Simulation summary

Formula, Case, Functional, Remark, Result
InGaZnO4 in a low-density amorphous state at 5.53 g/cm³, "In atom (with a share of the trapped electrons; neighbours O at 2.10, 2.36, 2.55 and 2.60 Å; nearest metal In at 3.32 Å; 1.81 Å from the defect) at an O vacancy (charge 0; the missing O was bonded to 3 In; nearest metals In at 1.8 Å, In at 2.3 Å, In at 2.3 Å, Ga at 3.6 Å and Zn at 3.6 Å)", HSE06 on r2SCAN geometries, "such values missed their lab check, which had only other elements; a learned potential made the glass", QCC C_Q for In-115 -459 MHz; EFG asymmetry parameter η 0.38
amorphous In2O3, "In atom (bonded to 6 O; 3.69 Å from the defect) at interstitial H (charge -1; as H on metal; nearest metals In at 1.8 Å, In at 1.9 Å, In at 3.2 Å, In at 3.3 Å and In at 3.4 Å)", LAK on r2SCAN geometries, "such values missed their lab check, which had only other elements; a learned potential made the glass; usually not the lowest form at this charge; includes a lasting rearrangement of the glass; the sign means little, as η is near 1", QCC C_Q for In-115 -214 MHz
amorphous In-Ga-Zn-O (In:Ga:Zn = 10:1:1), "In atom (bonded to 6 O; 3.70 Å from the defect) at interstitial H (charge -1; as a hydroxyl; nearest metals Zn at 2.5 Å, In at 2.6 Å, In at 2.7 Å, In at 3.4 Å and In at 3.6 Å)", r2SCAN meta-GGA, "such values missed their lab check, which had only other elements; a learned potential made the glass; it may ionize in a larger cell; metals trap two of the electrons, and in HSE06 such forms are almost never as stable as charge +1; includes a lasting rearrangement of the glass", QCC C_Q for In-115 41 MHz; EFG asymmetry parameter η 0.74
amorphous InGaO_x (In/Ga = 3/1), "In atom (bonded to 5 O; 2.56 Å from the defect) at an O vacancy holding one H (charge +1; as H on metal; the missing O was bonded to 4 In; nearest metals In at 2.0 Å, In at 2.4 Å, In at 2.5 Å, In at 2.6 Å and In at 3.2 Å)", LAK on r2SCAN geometries, "such values missed their lab check, which had only other elements; a learned potential made the glass", QCC C_Q for In-115 -223 MHz
amorphous InZnO_x (In/Zn = 5/1), "In atom (bonded to 6 O; to 5 O without the defect; 3.94 Å from the defect) at an O vacancy (charge +2; the missing O was bonded to 2 In and 1 Zn; nearest metals In at 1.9 Å, Zn at 2.0 Å, In at 2.2 Å, In at 3.0 Å and In at 3.2 Å)", LAK on r2SCAN geometries, "such values missed their lab check, which had only other elements; a learned potential made the glass; the structure isn't a minimum in HSE06", QCC C_Q for In-115 192 MHz
amorphous In-Ga-Zn-O (In:Ga:Zn = 3:1:2), "In atom (bonded to 4 O at 2.04 to 2.14 Å), defect-free quenched configuration #5", HSE06 on r2SCAN geometries, "such values missed their lab check, which had only other elements; a learned potential made the glass; the sign means little, as η is near 1", QCC C_Q for In-115 307 MHz
amorphous In-Ga-Zn oxide (In:Ga:Zn = 4:2:3), "In atom (neighbours O at 2.08, 2.13, 2.14, 2.16 and 2.18 Å; nearest metal In at 3.24 Å; 2.47 Å from the defect) at an O vacancy (charge +2; the missing O was bonded to 1 In, 1 Ga and 2 Zn; nearest metals Zn at 2.1 Å, In at 2.5 Å, Ga at 2.6 Å, Zn at 2.7 Å and Zn at 3.5 Å)", HSE06 on r2SCAN geometries, "such values missed their lab check, which had only other elements; a learned potential made the glass; includes a lasting rearrangement of the glass", QCC C_Q for In-115 254 MHz; EFG asymmetry parameter η 0.31
amorphous In-Ga oxide (In:Ga = 1:1), "In atom (bonded to 5 O at 2.06 to 2.19 Å), defect-free, quenched sample 4", r2SCAN with semicore states, "such values missed their lab check, which had only other elements; a learned potential made the glass", QCC C_Q for In-115 299 MHz
amorphous In-Ga-Zn oxide (In:Ga:Zn = 3:1:1), "In atom (bonded to 5 O; 2.24 Å from the defect) at an O vacancy (charge +2; the missing O was bonded to 2 In and 2 Zn; nearest metals In at 2.2 Å, In at 2.3 Å, Zn at 2.4 Å, Zn at 2.8 Å and Zn at 3.0 Å)", LAK on r2SCAN geometries, "such values missed their lab check, which had only other elements; a learned potential made the glass; the sign means little, as η is near 1", QCC C_Q for In-115 -383 MHz
amorphous In-Ga-Zn oxide (In:Ga:Zn = 2:1:1), "In atom (bonded to 6 O at 2.14 to 2.27 Å), defect-free, quenched sample 6", r2SCAN with semicore states, "such values missed their lab check, which had only other elements; a learned potential made the glass", QCC C_Q for In-115 121 MHz
amorphous In-Ga-Zn-O (In:Ga:Zn = 4:1:1), "In atom (bonded to 6 O; 3.82 Å from the defect) at an O vacancy holding two H (charge 0; as two H on metals; the missing O was bonded to 2 In, 1 Ga and 1 Zn; nearest metals Ga at 2.0 Å, In at 2.4 Å, Zn at 2.4 Å, In at 2.5 Å and In at 3.2 Å)", HSE06 on r2SCAN geometries, "such values missed their lab check, which had only other elements; a learned potential made the glass", QCC C_Q for In-115 155 MHz
amorphous In-Ga-Zn-O (In:Ga:Zn = 2:1:2), "In atom (bonded to 5 O; 2.81 Å from the defect) at an O vacancy holding two H (charge 0; as two H on metals; the missing O was bonded to 1 In, 1 Ga and 2 Zn; nearest metals Zn at 2.0 Å, Zn at 2.0 Å, Ga at 2.5 Å, In at 2.8 Å and Zn at 3.1 Å)", LAK on r2SCAN geometries, "such values missed their lab check, which had only other elements; a learned potential made the glass; includes a lasting rearrangement of the glass; the sign means little, as η is near 1", QCC C_Q for In-115 195 MHz
amorphous In-Ga-Zn oxide (In:Ga:Zn = 1:1:2), "In atom (bonded to 5 O at 2.06 to 2.34 Å), defect-free, quenched sample 5", HSE06 on r2SCAN geometries, "such values missed their lab check, which had only other elements; a learned potential made the glass", QCC C_Q for In-115 -185 MHz